First-principles data

With r2SCAN+SOC, we obtain for a neutral Zr antisite on the Sb site in GeSb2Zr6 (P31m) (supercell of 27 atoms) an average DOS within approximately ±0.4 eV of the Fermi level of 0.660 states/eV per atom.
With HSE03, we obtain for Al6Co5Fe (Cmmm) an average DOS within approximately ±0.4 eV of the Fermi level of 0.156 states/eV per atom.